Sc4In2AlN7 (space group #44), neutral Al antisite on the In site (Al_In) (site 1 of 2), 28-atom simulation cell | RS-DDH+SOC | computed maximum gap around the Fermi energy 2.227 eV | computed energy gap between occupied and unoccupied states 2.227 eV
MnSnS4, two-dimensional structure | PBEsol+DMFT | max. long-lived d moment (PM state) 3.290 Bohr magnetons | max. instantaneous d moment 3.507 Bohr magnetons
BaSrMg2Si2 (space group P4mm), neutral Ba vacancy, 24-atom cell | DFT-PBEsol | density of states within about 0.4 eV of the Fermi energy 0.397 states/eV per atom
SrAuP (space group #36) | HSE12s | me* 0.35 m₀
Ta2SiGe3 (space group Amm2) | DFT-PBEsol | cell volume per atom 15.5 Å3/atom
AgCu2 (space group #151), (11-20) facet, 8.4 Å thick film | mBEEF | computed Eg 0.00 eV
potassium aurate (space group #63), (100) facet, 6.5 Å thick film | DFT-HSE06 | computed Eg 2.52 eV
L21 ScNi2Al, Cu-for-Ni substitution (Cu_Ni), on 1 of 16 sublattice sites | DFT-HSE06 | density of states within about 0.4 eV of the Fermi energy 0.423 states/eV per atom
CsTiO6I (space group P312), neutral O vacancy, 27-atom cell | DFT-HSE06 | average outward movement of the atoms coordinating the defect site 0.204 Å | largest displacement of a host atom 0.562 Å
Na16Ba6N (space group Im-3m), neutral Ba-on-Na antisite (6-fold site), 46-atom cell | vdW-DF-cx | density of states within about 0.4 eV of the Fermi energy 0.772 states/eV per atom
BaCu2O2 (space group #141), Cs-for-Ba substitution (Cs_Ba), on 1 of 6 sublattice sites | SCAN+rVV10 (remark: doubtful: it includes the strain energy of another functional's geometry) | ΔE_sub 2.99 eV
PdAuAg (space group C2), (100) surface, 6.9 Å film | DFT-PBEsol | WF 5.15 eV
MgPdAu6 (space group #139), (100) facet, 6.0 Å thick film | DFT-PBEsol | γ_surf 1.34 J/m^2
IrN2 (space group P21/c), (010) surface, 7.3 Å film | DFT-r2SCAN | γ_surf 2.50 J/m^2
Sc4Cu3Ag3 (space group #38) | AM05 (remark: doubtful: it includes the strain energy of another functional's geometry) | formation energy -0.22 eV atom⁻¹
Mn2FeGa (space group #225), (110) facet, 8.2 Å thick film | DFT-HSE06 | computed Eg 0.00 eV